Computed values

r2SCAN run on ZnGeAsP in Cc finished: index of refraction (polarization at polar angle 70° from z, azimuth 0° from x) = 3.409, n (E ∥ b) = 3.424, index of refraction (polarization at polar angle 20° from z, azimuth 180° from x) = 3.478
r2SCAN run on HfMg2O6Sn in #146 finished: refractive index n⊥ for polarisation normal to c = 1.942, n (E ∥ c) = 1.924
r2SCAN run on Na5Nd4Si4O16F in I-4 finished: refractive index n⊥ for polarisation normal to c = 1.730, n (E ∥ c) = 1.741
r2SCAN and r2SCAN+rVV10 run on Bi2F2OS in #26 finished: refractive index for light polarized along the a axis = 2.589, n (E ∥ b) = 2.227, n (E ∥ c) = 2.449
r2SCAN run on Y3AlSe6 in Cmc21 finished: refractive index for light polarized along the a axis = 2.606, n (E ∥ b) = 2.546, n (E ∥ c) = 2.577
r2SCAN and r2SCAN+rVV10 run on ordered ZnTe0.8S0.2 in #44 finished: refractive index for light polarized along the a axis = 2.735, n (E ∥ b) = 2.742, n (E ∥ c) = 2.726
r2SCAN run on F6KNaSn in #33 finished: refractive index for light polarized along the a axis = 1.376, n (E ∥ b) = 1.383, n (E ∥ c) = 1.379
r2SCAN and r2SCAN+rVV10 run on ordered SnSe0.75S0.25 in #6 finished: index of refraction (polarization at polar angle 84° from z, azimuth 0° from x) = 3.684, index of refraction (polarization at polar angle 6° from z, azimuth 180° from x) = 3.772, n (E ∥ b) = 3.942
r2SCAN run on Li8N2Se in #109 finished: refractive index n⊥ for polarisation normal to c = 2.228, n (E ∥ c) = 2.234
r2SCAN run on Ag3SI in R3 finished: refractive index n⊥ for polarisation normal to c = 2.719, n (E ∥ c) = 2.707
r2SCAN run on NH4NaSO4·2H2O in P212121 finished: refractive index for light polarized along the a axis = 1.454, n (E ∥ b) = 1.477, n (E ∥ c) = 1.478 [lab value: refractive index = 1.44 (lecontite, at 589 nm, least principal value), refractive index = 1.453 (lecontite, at 589 nm, greatest principal value)]
r2SCAN run on Ga7S10 in #155 finished: refractive index n⊥ for polarisation normal to c = 2.253, n (E ∥ c) = 2.353
r2SCAN run on CsLiSO3·2H2O in Cm finished: index of refraction (polarization at polar angle 27° from z, azimuth 0° from x) = 1.534, index of refraction (polarization at polar angle 63° from z, azimuth 180° from x) = 1.548, n (E ∥ b) = 1.554
r2SCAN run on InO9P3 in #9 finished: index of refraction (polarization at polar angle 20° from z, azimuth 0° from x) = 1.586, n (E ∥ b) = 1.599, index of refraction (polarization at polar angle 70° from z, azimuth 180° from x) = 1.607
r2SCAN run on Ge2O8ScTa in #119 finished: refractive index n⊥ for polarisation normal to c = 2.048, n (E ∥ c) = 2.162
r2SCAN run on tetragonal S2Si in #122 finished: refractive index n⊥ for polarisation normal to c = 2.194, n (E ∥ c) = 2.218